{"compound": "2H-WSe2", "system": "Zn dopant on a W site (Zn_W)", "method": "HSE06 hybrid DFT", "nearest-neighbour Zn–Se distance, charge state 0 [angstrom]": 2.58, "Zn displacement from the ideal lattice site, charge state 0 [angstrom]": 0.14, "nearest-neighbour Zn–Se distance, charge state -1 [angstrom]": 2.56, "Zn displacement from the ideal lattice site, charge state -1 [angstrom]": 0.12, "nearest-neighbour Zn–Se distance, charge state -2 [angstrom]": 2.56, "Zn displacement from the ideal lattice site, charge state -2 [angstrom]": 0.08}
{"compound": "2H-MoSe2", "space_group": "P6_3/mmc", "system": "Zn interstitial (Zn_i)", "method": "r2SCAN+rVV10", "nearest-neighbour Zn–Se distance, charge state 0 [angstrom]": 2.57}
{"compound": "GeAsSe", "space_group": "Pnna", "system": "Zn interstitial (Zn_i)", "method": "DD-RSH-CAM", "remark": "this charge state isn't settled", "nearest-neighbour Zn–Se distance, charge state +2 [angstrom]": 2.46, "nearest-neighbour Zn–Se distance, charge state 0 [angstrom]": 2.47, "nearest-neighbour Zn–Se distance, charge state -2 [angstrom]": 2.57}
{"compound": "wurtzite CdSe", "space_group": "P63mc", "system": "interstitial Zn", "method": "HSE06 hybrid DFT", "remark": "the guest may have taken a host atom's site", "nearest-neighbour Zn–Se distance, charge state +2 [angstrom]": 2.40}